Computed values

PBEsol gives HfVCN in P-6m2 (remark: doubtful: the average over energy may be far from the value at the Fermi level itself, and can even change the other way) an electronic density of states near the Fermi level (within about 0.2 eV) of 0.161 states/eV per atom.
r2SCAN+SOC predicts that TiTa$_{2}$Nb$_{3}$ in P4/mmm has an electronic density of states near the Fermi level (within about 0.2 eV) of 1.623 states/eV per atom.
r2SCAN+rVV10 gives CaLaAuCu in Amm2 (lattice parameters set to CaLaPdCu values) an electronic density of states near the Fermi level (within about 0.2 eV) of 0.693 states/eV per atom and a mean Fermi velocity ⟨v$_{F}$⟩ of 3.783 10⁵ m/s.
LDA gives RuAu3 in Cmmm (on the lattice of RuRh3) an electronic density of states near the Fermi level (within about 0.2 eV) of 0.810 states/eV per atom and a mean Fermi velocity ⟨v$_{F}$⟩ of 3.858 10⁵ m/s.
PBEsol predicts that Hf2ZrVN2 in Pm (on the lattice of Hf2TiVN2) has an electronic density of states near the Fermi level (within about 0.2 eV) of 0.430 states/eV per atom, a direction-averaged Drude plasma frequency of 3.108 eV and a ρ × λ (directional average) of 18.90 10⁻¹⁶ Ω m².
AM05 gives MgY$_{3}$C in Pm$\bar{3}$m (remark: doubtful: the average over energy may be far from the value at the Fermi level itself, and can even change the other way) an electronic density of states near the Fermi level (within about 0.2 eV) of 1.386 states/eV per atom.
HSE06 gives Nb$_{2}$Pd in Fmmm (+1% (100) biaxial strain) an electronic density of states near the Fermi level (within about 0.2 eV) of 0.555 states/eV per atom, a mean Fermi velocity ⟨v$_{F}$⟩ of 6.247 10⁵ m/s, an elastic strain energy of 1.696 meV per atom and an average in-plane stress (σ$_{xx}$ + σ$_{yy}$)/2 (tensile > 0) of 1.633 GPa.
r²SCAN gives ordered In$_{0.75}$Al$_{0.25}$Sb$_{0.5}$As$_{0.5}$ in R3m (-1.2% (0001) biaxial strain) an electronic density of states near the Fermi level (within about 0.2 eV) of 0.026 states/eV per atom, an elastic strain energy of 2.963 meV per atom and an average in-plane stress (σ$_{xx}$ + σ$_{yy}$)/2 (tensile > 0) of -1.332 GPa.
PBEsol gives TiRu$_{2}$ in Cmmm an electronic density of states near the Fermi level (within about 0.2 eV) of 1.163 states/eV per atom, a Voigt–Reuss–Hill shear modulus of 74.28 GPa, a Young's modulus (Voigt–Reuss–Hill average) of 202.4 GPa, a direction-averaged Drude plasma frequency of 5.805 eV, a ρ × λ (directional average) of 6.210 10⁻¹⁶ Ω m² and a Poisson's ratio (Hill) of 0.362.
LDA gives MgRh$_{5}$ in P$\bar{6}$2m (lattice parameters set to MgCu$_{5}$ values) an electronic density of states near the Fermi level (within about 0.2 eV) of 0.827 states/eV per atom.
LDA gives HfFe4Au in F-43m an electronic density of states near the Fermi level (within about 0.2 eV) of 1.106 states/eV per atom, a DOS spin polarization near E$_{F}$ of -17.61 % and a largest on-site spin moment of 1.520 μ_B.
r2SCAN+SOC gives CaCu$_{4}$Bi$_{2}$ in R$\bar{3}$m an electronic density of states near the Fermi level (within about 0.2 eV) of 0.311 states/eV per atom.
mBEEF gives Ge2Se3 in R-3m an electronic density of states near the Fermi level (within about 0.2 eV) of 0.430 states/eV per atom.
r²SCAN gives Ti$_{4}$N$_{3}$ in I4/mmm an electronic density of states near the Fermi level (within about 0.2 eV) of 0.527 states/eV per atom.
HSE06 gives Ti$_{2}$InP in P6$_{3}$/mmc an electronic density of states near the Fermi level (within about 0.2 eV) of 0.326 states/eV per atom.
WC gives La2AgAu in R3m an electronic density of states near the Fermi level (within about 0.2 eV) of 1.293 states/eV per atom and a mean Fermi velocity ⟨v$_{F}$⟩ of 1.846 10⁵ m/s.
r2SCAN-L predicts that RuN2 in Pnnm (at 9 GPa) has an electronic density of states near the Fermi level (within about 0.2 eV) of 0.365 states/eV per atom.
r2SCAN+rVV10 predicts that GaAl$_{3}$N$_{3}$P in P3m1 has an electronic density of states near the Fermi level (within about 0.2 eV) of 0.132 states/eV per atom.
PBEsol gives BaIr2Cd in R-3m an electronic density of states near the Fermi level (within about 0.2 eV) of 0.672 states/eV per atom, a Voigt–Reuss–Hill shear modulus of 31.95 GPa, a Young's modulus (Voigt–Reuss–Hill average) of 85.49 GPa, an elastic stiffness constant C$_{11}$ of 238.8 GPa, an elastic stiffness constant C$_{12}$ of 108.8 GPa and an elastic stiffness constant C$_{13}$ of 17.25 GPa.
r2SCAN+rVV10 predicts that La2RuCuC in P4/mmm has an electronic density of states near the Fermi level (within about 0.2 eV) of 0.501 states/eV per atom.
HSE12 predicts that SnGe3 in R-3m (+3% uniaxial strain along [11-20], other dimensions held) has an electronic density of states near the Fermi level (within about 0.2 eV) of 0.024 states/eV per atom, an elastic strain energy of 8.657 meV per atom and a uniaxial stress (tension positive) of 3.500 GPa.
PBEsol predicts that MnRuPtAl in F$\bar{4}$3m has an electronic density of states near the Fermi level (within about 0.2 eV) of 0.595 states/eV per atom, a mean Fermi velocity ⟨v$_{F}$⟩ of 1.868 10⁵ m/s, a DOS spin polarization near E$_{F}$ of 96.07 %, a Voigt–Reuss–Hill shear modulus of 101.8 GPa, a Young's modulus (Voigt–Reuss–Hill average) of 264.9 GPa and an elastic stiffness constant C$_{11}$ of 309.1 GPa.
SCAN predicts that ordered Ca$_{0.5}$Sr$_{1.5}$Zn in P4mm has an electronic density of states near the Fermi level (within about 0.2 eV) of 0.816 states/eV per atom.
OFR2 predicts that YRhC$_{2}$ in Amm2 (+2% uniaxial deformation along [010], cell otherwise fixed) has an electronic density of states near the Fermi level (within about 0.2 eV) of 0.197 states/eV per atom, an elastic strain energy of 5.384 meV per atom and a uniaxial stress (tension positive) of 6.899 GPa.
r²SCAN gives SnHg$_{3}$SeTe$_{3}$ in R3m an electronic density of states near the Fermi level (within about 0.2 eV) of 0.291 states/eV per atom.
WC predicts that Ag5Cu in P4/mmm has an electronic density of states near the Fermi level (within about 0.2 eV) of 0.274 states/eV per atom.
HISS gives PdMn$_{8}$ in I4/mmm an electronic density of states near the Fermi level (within about 0.2 eV) of 0.478 states/eV per atom.
PBEsol gives Ti$_{3}$N in P6$_{3}$22 an electronic density of states near the Fermi level (within about 0.2 eV) of 0.579 states/eV per atom, a Voigt–Reuss–Hill shear modulus of 76.09 GPa, a Young's modulus (Voigt–Reuss–Hill average) of 198.6 GPa, an elastic stiffness constant C$_{11}$ of 264.6 GPa, an elastic stiffness constant C$_{12}$ of 134.7 GPa and an elastic stiffness constant C$_{13}$ of 102.4 GPa.
OFR2 gives alpha-calcium an electronic density of states near the Fermi level (within about 0.2 eV) of 1.208 states/eV per atom, a mean Fermi velocity ⟨v$_{F}$⟩ of 4.182 10⁵ m/s, a direction-averaged Drude plasma frequency of 4.519 eV and a ρ × λ (directional average) of 12.49 10⁻¹⁶ Ω m².
MS1 predicts that Ag$_{2}$HfZn$_{3}$ in P4/mmm has an electronic density of states near the Fermi level (within about 0.2 eV) of 0.387 states/eV per atom.
BLYP predicts that BaLa$_{2}$InN in P4/mmm has an electronic density of states near the Fermi level (within about 0.2 eV) of 0.754 states/eV per atom.
rev-vdW-DF2 predicts that FePt$_{2}$Ni in P4/mmm has an electronic density of states near the Fermi level (within about 0.2 eV) of 0.961 states/eV per atom, a mean Fermi velocity ⟨v$_{F}$⟩ of 3.027 10⁵ m/s, a DOS spin polarization near E$_{F}$ of -56.65 % and a largest on-site spin moment of 3.089 μ_B.